DFT results

Within LAK on r2SCAN geometries, an In atom (neighbours O at 2.05, 2.07, 2.13, 2.29 and 2.45 Å; nearest metal Zn at 3.17 Å; 2.66 Å from the defect) at an O vacancy holding two H (charge +1; as two H on metals; the missing O was bonded to 1 Ga and 3 Zn; nearest metals Zn at 1.8 Å, Zn at 1.9 Å, Zn at 2.6 Å, Ga at 3.1 Å and In at 3.4 Å) in InGaZnO4 (amorphous) (remark: a learned potential made the glass; the structure isn't a minimum in HSE06; the isotropic part lacks core polarization; this form is never the stable one in HSE06) is found to have an isotropic part of the ¹¹⁵In hyperfine tensor of -80.7 MHz, a weakest principal hyperfine coupling to the indium-115 nucleus of -78.2 MHz, an A_mid(¹¹⁵In) (hyperfine principal value of intermediate magnitude) of -81.2 MHz and a ¹¹⁵In hyperfine coupling tensor principal component (largest in magnitude) of -82.6 MHz.